Calculated properties

PBEsol run on B2PN, sheet, -1.5% biaxial strain in its plane finished: energy relative to the unstrained cell = 12.99 meV/atom, mean in-plane stress, positive in tension = -3.985 N/m